Q: What does r2SCAN meta-GGA give for ThTl$_{3}$ (Pm$\bar{3}$m)?
A: The G-modulus is 26 GPa and the E-modulus is 70 GPa.

Q: What does HISS give for SiSeS (P2$_{1}$/c)?
A: The calculated HISS band gap is 4.12 eV and the calculated HISS minimum direct gap minus fundamental gap is 0.02 eV.

Task: estimate the r2SCAN meta-GGA result for NdNiSb (F-43m) (remark: another defect is cheaper).
Answer: minimum site-exchange energy of two unlike atoms 6.76 eV

Task: estimate the r²SCAN+rVV10 result for BaAg$_{4}$Te$_{3}$ (P4/mmm).
Answer: G-modulus 13 GPa and E-modulus 37 GPa